MgHfI3Cl3 in R3 by r2SCAN+rVV10 -> shear modulus μ 8 GPa, elastic modulus 21 GPa
Cu2InGa5As4S4 in P-4m2 by HSE06 with spin-orbit coupling -> difference between the direct and fundamental band gaps (HSE06+SOC) 0.00 eV, SOC-induced band gap narrowing (HSE06) 0.04 eV
CsTlSrPbF6 in Cmcm by PBE0 -> formation energy from the elements -2.79 eV/atom
CaMgTe2(101) in I-42d by r2SCAN+rVV10 (remark: perhaps lowered by a distortion) -> specific surface energy 0.50 J m-2
diopside (CaMgSi2O6) in C2/c by r2SCAN+U, scaled to measurement -> r2SCAN+U-derived photon energy of Mn(II) emission 1.80 eV
Cs2InGaF6 in Fm-3m by r²SCAN -> B_0 41 GPa
LaBiO2I2 in P4mm by HSE -> theoretical lowest direct bandgap 2.76 eV
alpha-CaF2(111) by r²SCAN -> ionization energy 8.51 eV; vs experimental value: CaF2 (Fm-3m): ionisation energy = 11.96 eV (printed as work function, counted from valence band top)
Pd2AgSe in Cmcm by r²SCAN -> total magnetic moment per atom 0.00 μ_B/atom
Li7Zn2P in R3m by GGA-PBEsol -> shear modulus μ 21 GPa, elastic modulus 53 GPa
LiLaNi in Pnma by GGA-PBEsol -> ρ_calc 5.79 g/cm^3, D(E_F) 0.67 per eV per atom
NbSbS2 in P-6m2 by r2SCAN+rVV10 -> formation energy from the elements -0.92 eV/atom
CuGaSi2As4 in I-42m by HSE -> theoretical band gap E_g 0.60 eV
Ti2VMo2Rh3C4 in P6_3/mmc by r²SCAN -> theoretical band gap E_g 0.00 eV
BaIn2GeN4 in I-42m by r2SCAN+rVV10 -> shear modulus μ 52 GPa, elastic modulus 137 GPa
SbO2(NO3) in P2_1/c by HSE -> theoretical band gap E_g 3.88 eV
YTa3O9 in P2_1/m by derived from HSE06, and from the study of self-trapping (r2SCAN, with the carrier's self-interaction removed), with any spin-orbit correction -> theoretical energy gap, corrected for any spin-orbit coupling, minus the depth of the self-trapped hole (STH) state measured from the VBM 2.45 eV
Sc2Ga4O9 in P63/mcm by HSE06 with spin-orbit coupling where it matters, at 300 K -> m*_DOS,e (HSE06) 0.35 m0
TiVMoN3 in P-62c by r²SCAN -> shear modulus μ 263 GPa, elastic modulus 628 GPa
Ba6BiSc(BO3)6 in R-3 by r2SCAN+rVV10 -> cell volume per atom 14.1 Å^3/atom
Mg3Pt3Au2B(11-21) in P-62m by r²SCAN -> specific surface energy 1.16 J m-2
Bi2Cr5O18(001) in C2 by HSE06, as a correction to r2SCAN+rVV10 -> HSE06 ionization potential 9.55 eV, EA (HSE06, most stable surface) 6.79 eV
Al2TeS4 in I4/m, H at an interstitial site by the study of a defect (r2SCAN, against HSE06's band edges) -> defect formation enthalpy at mid-gap E_F under the growth conditions most favourable to the defect 1.57 eV
GaO in R-3 by r²SCAN -> cell volume per atom 15.5 Å^3/atom